DFT-PBEsol gives L12 Ni3Ge (Pm-3m) an electronic density of states near the Fermi level (within about 0.2 eV) of 0.590 states/eV per atom and an avg. Fermi velocity vF of 1.449 10⁵ m/s.
DFT-r2SCAN predicts that Pt5Cu4 (I4/mmm) has an electronic density of states near the Fermi level (within about 0.2 eV) of 0.843 states/eV per atom.
HISS predicts that YbAg2Si2 (I4/mmm) has an electronic density of states near the Fermi level (within about 0.2 eV) of 0.230 states/eV per atom.
r²SCAN+SOC gives a (110)-oriented Sc5SnBi4 surface (I4/m) (13.2 Å thick film) an electronic density of states near the Fermi level (within about 0.2 eV) of 0.376 states/eV per atom.
LDA (VWN) predicts that VPt (P4/mmm) has an electronic density of states near the Fermi level (within about 0.2 eV) of 0.709 states/eV per atom and an avg. Fermi velocity vF of 4.540 10⁵ m/s.
r²SCAN+SOC gives a (110)-oriented ordered Mg0.5Zn0.5La surface (P4/mmm) (10.7 Å thick film) an electronic density of states near the Fermi level (within about 0.2 eV) of 0.864 states/eV per atom.
DFT (LDA) predicts that Y2Pd6B (R-3m) has an electronic density of states near the Fermi level (within about 0.2 eV) of 0.418 states/eV per atom.
DFT-HSE06 gives WGe2 (I4/mmm) an electronic density of states near the Fermi level (within about 0.2 eV) of 0.113 states/eV per atom.
DFT-r2SCAN predicts that the (110) surface of V3Al (Fm-3m) (8.5 Å film) has an electronic density of states near the Fermi level (within about 0.2 eV) of 0.877 states/eV per atom.
DFT-HSE06 predicts that Mg4Pt2GaGe (P-6m2) has an electronic density of states near the Fermi level (within about 0.2 eV) of 0.133 states/eV per atom.
DFT (LDA) predicts that a (100)-oriented NpPd2Ge2 surface (I4/mmm) (4.1 Å thick film) has an electronic density of states near the Fermi level (within about 0.2 eV) of 2.409 states/eV per atom and a spin polarisation of the electronic states near the Fermi level of 73.86 %.
DFT-r2SCAN gives TiTa2WN4 (P3m1) an electronic density of states near the Fermi level (within about 0.2 eV) of 0.242 states/eV per atom.